DFT results

With LDA (VWN), we obtain for AgNi (space group P4/mmm) (+2.4% axial strain along [001] at fixed cross-section) a density of states within about 0.2 eV of the Fermi level of 1.518 states/eV per atom, a mean Fermi velocity of 2.469 10⁵ m/s, a spin polarisation near the Fermi level of -52.53 % and a largest spin moment on one atom of 0.280 μB.
With LDA, we obtain for Mo2AlC MAX phase (space group P6_3/mmc) (under 3 GPa pressure) a density of states within about 0.2 eV of the Fermi level of 0.500 states/eV per atom.
With GGA-PBEsol, we obtain for Li2PdAl (space group F-43m) (remark: doubtful) a density of states within about 0.2 eV of the Fermi level of 0.366 states/eV per atom, a mean Fermi velocity of 8.543 10⁵ m/s, a Drude plasma energy (mean over directions) of 7.426 eV and a resistivity times mean free path, ρλ (mean over directions) of 8.216 10⁻¹⁶ Ω m².
With GGA-PBE, we obtain for W4FeNiB4 (space group C2/m) (+1.5% (100) biaxial strain) a density of states within about 0.2 eV of the Fermi level of 0.395 states/eV per atom.
With GGA-PBEsol, we obtain for Ba2HfTiSe6 (space group P-3m1) (+1% uniaxial strain along [0001]) a density of states within about 0.2 eV of the Fermi level of 0.280 states/eV per atom, an energy relative to the unstrained cell of 0.631 meV/atom and a uniaxial stress, positive in tension of 0.891 GPa.
Calculations on NbWSSe3 (space group P3m1) (+1% biaxial strain in the (0001) plane) with GFN1-xTB (tight binding) yield a density of states within about 0.2 eV of the Fermi level of 0.810 states/eV per atom, an energy relative to the unstrained cell of 1.947 meV/atom and a mean in-plane stress, positive in tension of 1.595 GPa.
Calculations on HfTaV2Si4 (space group Pmmm) with r²SCAN yield a density of states within about 0.2 eV of the Fermi level of 0.515 states/eV per atom.
Calculations on Pd (uniaxial [111] strain of +0.5%) with RPBE yield a density of states within about 0.2 eV of the Fermi level of 2.307 states/eV per atom, a mean Fermi velocity of 2.586 10⁵ m/s, an energy relative to the unstrained cell of 0.214 meV/atom and a uniaxial stress, positive in tension of 0.830 GPa.
Calculations on MgGe2SnTe5 (space group P3m1) with LDA yield a density of states within about 0.2 eV of the Fermi level of 0.623 states/eV per atom.
With r²SCAN, we obtain for Sn3Sb (space group Pmmm) a density of states within about 0.2 eV of the Fermi level of 0.526 states/eV per atom.
With r2SCAN+rVV10, we obtain for MoSnSe4 (space group P-6m2) (fixed MoReSe4 cell) a density of states within about 0.2 eV of the Fermi level of 0.354 states/eV per atom.
Calculations on A15 Zr3Au (space group Pm-3n) (+1% biaxial strain in the (110) plane) with r²SCAN yield a density of states within about 0.2 eV of the Fermi level of 0.957 states/eV per atom.